HfVS4 in C2/m by LAK => net magnetic moment 0.2 μB/atom
Sr2NiTeO6 in Immm, spins up-up-down by LDA (VWN) => net magnetic moment 0.1 μB/atom
ErCoC in P4₂/mmc, no. 131 by r2SCAN meta-GGA => net magnetic moment 1.3 μB/atom
Mg6RuS6O2 in I4/mmm by r2SCAN meta-GGA => net magnetic moment 0.1 μB/atom
CoNi₃Se₄ in P4̄3m, no. 215, biaxially strained by -1.5% in the (110) plane, cell otherwise fixed by HSE06 hybrid DFT (remark: doubtful) => net magnetic moment 0.1 μB/atom
CrPt6Bi in P4/mmm by DFT (PBEsol) => net magnetic moment 0.4 μB/atom
CoPt₅ in C2/m, no. 12 by DFT (PBEsol) => net magnetic moment 0.6 μB/atom
Ag₄Fe₂Sn₂Se₇S in Pm, no. 6 by DFT-LDA => net magnetic moment 0.0 μB/atom